DFT results

4H-SiC (P63mc), B on Si's site next to O on C's site, in its lowest form at each charge / r2SCAN (remark: not checked against measurements) / lowest eigenvalue of the elastic dipole tensor in charge state 0 (positive for lattice expansion): -14.7 eV / middle principal value of the elastic dipole tensor P_ij at q = 0 (positive = expands the crystal): -12.9 eV / largest eigenvalue of the defect force-dipole tensor at charge 0 (positive when the defect expands the lattice): 4.2 eV
c-BN, defect pair of a vacant nitrogen site and hydrogen in an interstitial position, ground-state structure at each charge state q / r2SCAN (remark: not checked against measurements) / lowest eigenvalue of the elastic dipole tensor in charge state 0 (positive for lattice expansion): -6.4 eV / middle principal value of the elastic dipole tensor P_ij at q = 0 (positive = expands the crystal): -6.4 eV / largest eigenvalue of the defect force-dipole tensor at charge 0 (positive when the defect expands the lattice): 24.2 eV
bromellite (BeO), hydrogen in an interstitial position, ground-state structure at each charge state q / r2SCAN (remark: not checked against measurements) / lowest principal elastic dipole moment at charge +1 and E_F = E_v (positive sign: defect expands the lattice): 3.3 eV / middle principal elastic dipole moment at charge +1, Fermi level at VBM (sign convention: positive expands the crystal): 3.3 eV / largest eigenvalue of the defect force-dipole tensor at charge +1, with the Fermi level at the valence band edge (positive when the defect expands the lattice): 13.0 eV
beta-Ga2O3, defect pair of carbon replacing oxygen and hydrogen in an interstitial position, ground-state structure at each charge state q / r2SCAN (remark: not checked against measurements) / lowest principal elastic dipole moment at charge -1 and E_F = E_v (positive sign: defect expands the lattice): 8.7 eV / middle principal elastic dipole moment at charge -1, Fermi level at VBM (sign convention: positive expands the crystal): 9.3 eV / largest eigenvalue of the defect force-dipole tensor at charge -1, with the Fermi level at the valence band edge (positive when the defect expands the lattice): 11.2 eV